First-principles data

At the r2SCAN meta-GGA level, the 193Ir Mössbauer spectrum of Sr3GaIrO7 (Cm) shows an average Mössbauer isomer shift (IS) referenced to iridium metal of -0.41 mm/s.

At the r2SCAN meta-GGA level, the 193Ir Mössbauer spectrum of Sc4Ir5Al (P4/mmm) shows an average Mössbauer isomer shift (IS) referenced to iridium metal of 0.70 mm/s.

According to r2SCAN meta-GGA, the 193Ir Mössbauer spectrum of Cr4Ir5Zn (P4/mmm) has an average Mössbauer isomer shift (IS) referenced to iridium metal of 0.89 mm/s.

At the r2SCAN meta-GGA level, the 193Ir Mössbauer spectrum of Ti6Ir5Cu (Cmmm) shows an average Mössbauer isomer shift (IS) referenced to iridium metal of 1.55 mm/s.

According to r2SCAN meta-GGA, the 193Ir Mössbauer spectrum of Hf2Ir5Ga (Pbam) has an average Mössbauer isomer shift (IS) referenced to iridium metal of 0.21 mm/s.

At the r2SCAN meta-GGA level, the 193Ir Mössbauer spectrum of Ca3LaMn2Ir2O12 (P1) shows an average Mössbauer isomer shift (IS) referenced to iridium metal of -0.77 mm/s.

At the r2SCAN meta-GGA level, the 193Ir Mössbauer spectrum of HfIrSn (P-62m) shows an average Mössbauer isomer shift (IS) referenced to iridium metal of 0.61 mm/s.

According to r2SCAN meta-GGA, the 193Ir Mössbauer spectrum of Sc3Ir2In4 (P-6) has an average Mössbauer isomer shift (IS) referenced to iridium metal of 0.37 mm/s.

At the r2SCAN meta-GGA level, the 193Ir Mössbauer spectrum of MgFeIr6 (P4/mmm) shows an average Mössbauer isomer shift (IS) referenced to iridium metal of 0.41 mm/s.

According to r2SCAN meta-GGA, the 193Ir Mössbauer spectrum of Cr3MnIr12 (P4/mmm) has an average Mössbauer isomer shift (IS) referenced to iridium metal of 0.62 mm/s.

According to r2SCAN meta-GGA, the 193Ir Mössbauer spectrum of Y2RhIr3Si4 (P-4m2) has an average Mössbauer isomer shift (IS) referenced to iridium metal of 1.01 mm/s.

At the r2SCAN meta-GGA level, the 193Ir Mössbauer spectrum of EuIr2P2 (P3221) shows an average Mössbauer isomer shift (IS) referenced to iridium metal of -0.04 mm/s.